Calculated properties

Q: What does r²SCAN+rVV10 on rescaled rev-vdW-DF2 geometries give for Pd substituted for one Si atom 4.5 Å below the Si-terminated hexagonal MoSi2(10-11) surface (remark: the same calculation in rev-vdW-DF2 missed its lab check on pure metals)?
A: The substitution energy (Pd taken from solid Pd, Si returned to solid Si) is 1.53 eV.

Task: estimate the G0W0@ωB97X-D3(BJ)//ωB97X-D3(BJ) result for gaseous dmamp (name: 1-dimethylamino-2-methyl-2-propoxyl radical) (remark: not checked against measurements).
Answer: binding energy of occupied level 7 (counted from the highest, with levels of like energy grouped) 12.7 eV, binding energy of occupied level 8 (counted from the highest, with levels of like energy grouped) 12.8 eV, binding energy of occupied level 9 (counted from the highest, with levels of like energy grouped) 12.9 eV, binding energy of occupied level 10 (counted from the highest, with levels of like energy grouped) 13.1 eV, binding energy of occupied level 11 (counted from the highest, with levels of like energy grouped) 13.3 eV and binding energy of occupied level 12 (counted from the highest, with levels of like energy grouped) 13.7 eV